DFT results

Task: estimate the HSE06+rVV10 on r2SCAN+rVV10 geometries result for an Ir adatom on a free-standing 1H-MoS2 monolayer with a single top-side S vacancy, biaxially stretched by 6% (remark: the same calculation in r2SCAN+rVV10 missed its lab check).
Answer: binding energy at the global-minimum site with respect to the free atom, positive if bound 5.48 eV and transition-state energy for penetration relative to the free atom -5.22 eV

Task: estimate the r2SCAN+rVV10 result for Cl adsorbed on clean Al(111), coverage 3.6 nm⁻² (surface area of 0.83 nm² per cell) (remark: a rebuilt layer, which a real surface needn't reach; this method missed its lab check on level shifts).
Answer: E_vac − EF 5.01 eV and modification-induced work function change, ΔΦ 0.82 eV